Computed values

Calculations on the (103) surface of cadmium beryllium oxide CdBeO2 (No. 122) with DFT (r2SCAN) yield a surface energy of 1.23 J/m2.

With DFT (r2SCAN), we obtain for Fe5Ga2Si (Pmmn) a theoretical band gap of 0.00 eV.

With AMSET (on r²SCAN's bands), we obtain for SbAs3Te6 (No. 11) a mobility of electrons in the cell of 153.7 cm²/(V s) and a mobility of holes in the cell of 74.4 cm²/(V s).

With r²SCAN+rVV10, we obtain for rhombohedral Sb2Se3 (R-3m) a theoretical band gap of 0.15 eV. Experiment gives Sb2Se3 (phase not stated) a band gap of 1.2 eV (direct, approximate).

Calculations on Cu2MgSiTe3S (No. 8) (carriers: electrons) with a model fitted to full electron-phonon transport (PBEsol, on bands fitted to HSE06's, with spin-orbit coupling) yield a best power factor with electrons, as a mean over directions, by a model fitted to full matrix elements of 14 μW/(cm K²).

Calculations on intermetallic Eu2Ni2Ir (No. 71) with DFT (r2SCAN) yield a volume of 19.1 Å³/atom.

With DFT (r2SCAN), we obtain for intermetallic Mn3Co4Al (No. 229) a largest atomic moment of 2.97 μB, a magnetisation of 1.54 T, a size of the spin polarisation at Fermi level of 88 % and a lead of parallel spins over the best other order of 64 meV per magnetic atom.

Calculations on SeS7 (P-1) with diffusion Monte Carlo on cohesion (with LDA's fixed nodes) yield a cohesive energy by diffusion Monte Carlo of 2.81 eV per atom.

Calculations on the potassium lithium zirconium sulfide KLiZrS3 (No. 63) with hybrid DFT (HSE06) yield a theoretical band gap of 2.22 eV.

With DFT (r2SCAN), we obtain for the intermetallic NiRh6Ga5(001) surface (No. 71) a work function of 4.87 eV.

With DFT-PBEsol, we obtain for Sc4AsS3 (No. 139) a shear modulus of 60 GPa and a Young's modulus of 151.7 GPa.

Calculations on intermetallic Fe5CoGa2 (No. 115) with revTPSS yield a volume of 11.4 Å³/atom.